## GaHI (Immm)
r2SCAN results
formation energy: -0.3 eV/atom

## lithium monoboride (LiB) (P6₃/mmc)
SOGGA results
formation energy: -0.1 eV/atom

## K₂PbSTe (P2₁/m)
r2SCAN results
formation energy: -1.0 eV/atom

## Te₂As₂Se (R3̄m)
r²SCAN+D3(BJ) results
formation energy: 0.0 eV/atom

## AlClBr₂ (P1)
SOGGA11 results
remark: doubtful: it includes the strain energy of another functional's geometry
formation energy: -1.1 eV/atom

## MgPd2Zn (P4/mmm)
r²SCAN+rVV10 results
remark: doubtful: it includes the strain energy of another functional's geometry
formation energy: -0.7 eV/atom

## Mo2RuNi (Cmmm)
OFR2 results
formation energy: 0.0 eV/atom

## Ga₄Se₂Te₃S (P1)
BEEF-vdW results
formation energy: -0.5 eV/atom

## copper gallium sulfide (CuGaS₂) (R3̄m)
PBEsol results
formation energy: -0.4 eV/atom

## intermetallic NiZnAl (Pmmm)
r2SCAN results
formation energy: -0.3 eV/atom

## Cd2Mg5O7 (R3m)
LDA results
remark: doubtful: it includes the strain energy of another functional's geometry
formation energy: -2.4 eV/atom

## Cu₂MgTiS₂Se₂ (Fmm2)
MS0 results
remark: doubtful: it includes the strain energy of another functional's geometry
formation energy: -0.8 eV/atom

## AuMg4 (I4/mmm)
MS-B86bl results
formation energy: -0.3 eV/atom

## Hf₂ZrSe₄Te₂ (P3m1)
rVV10 results
formation energy: -1.1 eV/atom

## lanthanum europium iron carbide (LaEu₃Fe₄C₄) (I4mm)
MACE-MPA-0 (machine-learned potential) results
remark: doubtful: it relaxed to a cell whose proportions differ from the given one's by over 8%
formation energy: -0.2 eV/atom

## scandium yttrium aluminum nitride (ScY₂AlN₄) (P2/m)
TM results
formation energy: -1.6 eV/atom

## intermetallic AgCu (Pm3̄m)
RPA@r²SCAN results
formation energy: 0.1 eV/atom

## titanium iridium bismuth antimonide (Ti₂Ir₂BiSb) (P4̄m2)
SCAN+rVV10 results
formation energy: -0.8 eV/atom

## CdPb₃TeSSe₂ (Amm2)
r2SCAN results
formation energy: -0.6 eV/atom

## BaMgCO₃F₂ (P6₃/m)
SevenNet-0 (machine-learned potential) results
formation energy: -2.8 eV/atom

## lead tin oxide (Pb₃SnO₆) (R3̄)
PBEsol results
formation energy: -1.2 eV/atom

## sodium iridium fluoride (NaIrF₆) (R3̄m)
r2SCAN results
formation energy: -2.0 eV/atom

## iron iridium silicide (FeIrSi₂) (P4/mmm)
HSE06 results
formation energy: -0.1 eV/atom

## InGa₃Sb₂As₂ (R3m)
vdW-DF2 results
formation energy: -0.2 eV/atom

## GaAl₂In₂BAs₆ (Cm)
GAM results
formation energy: 0.1 eV/atom

## CsZnSbBr4Cl2 (C2)
PET-OMat-S (machine-learned potential) results
formation energy: -1.2 eV/atom

## intermetallic LaIr (P6₃/mmc)
PBEsol results
formation energy: -0.6 eV/atom

## chromium silver selenide (CrAgSe₄) (P2/m)
r2SCAN results
formation energy: -0.3 eV/atom

## dimolybdenum carbide (Mo₂C) (P3̄m1)
optB88-vdW results
formation energy: -0.1 eV/atom
experiment: Mo2C (β, hexagonal, P63/mmc): formation enthalpy = -46 kJ/mol (298 K)

## Ca2Ga3Si (Cm)
PBEsol results
formation energy: -0.5 eV/atom

## intermetallic Sc₃Ag₂Zn₃ (P6̄2m)
LDA results
remark: doubtful: it includes the strain energy of another functional's geometry
formation energy: -0.2 eV/atom

## thortveitite-type indium germanate (C2/m)
r²SCAN+D3(BJ) results
formation energy: -1.9 eV/atom